Calculated properties

* amorphous indium-zinc oxide (5:1 In:Zn), In atom (bonded to 5 O; 3.73 Å from the defect) at two interstitial H from a split H2 (charge 0; as one H on metal and a hydroxyl; the metals nearest to either H are In at 1.8 Å, Zn at 2.3 Å, In at 2.6 Å, In at 2.8 Å and In at 3.2 Å): HSE06 on r2SCAN geometries (remark: such values missed their lab check, which had only other elements; a learned potential made the glass) indium-115 quadrupolar coupling C_Q 258 MHz
* (0001) surface of fluorinated α-Al2O3, 10.2 F atoms/nm², ligand transfer F* + Al(CH3)3 → CH3* + AlF(CH3)2, which hands CH3 to a top Al atom (originally bonded to 2 O and 2 F; already with 2 CH3 in place of as many F), simulation cell with a 1.37 nm² cross-section parallel to the surface: ωB97M-V//r2SCAN+rVV10 (remark: not checked against measurements; other bonds change too; the product has a lower form; the starting surface has a lower form) energy of reaction between the separated reactants and the separated products 3.02 eV, ΔE_des of the gaseous product 2.53 eV
* adsorbate-free GaAs(110) at an in-plane lattice strain of +3.0%, reaction PH3(g) → PH2* + H* (dissociative adsorption; PH2 goes to the Ga atom and H to the As atom) at two bonded surface atoms (bare Ga and bare As), cell cross-section 1.44 nm² parallel to the surface: r2SCAN+rVV10 (remark: not checked against measurements) adsorption energy prior to reaction, negative for binding -0.83 eV, overall reaction energy, from the separated reactants to the product -0.64 eV
* the reaction Ru(CH3NC(CH3)NCH2)(Me-amd)* → Ru(Me-amd)* + CH3NC(CH3)NCH2* on Ru(10-15), Me-amd: N,N'-dimethylacetamidinate: optB88-vdW//rev-vdW-DF2 (remark: this method puts whole depositions too far uphill) ΔrE for separately adsorbed species -0.38 eV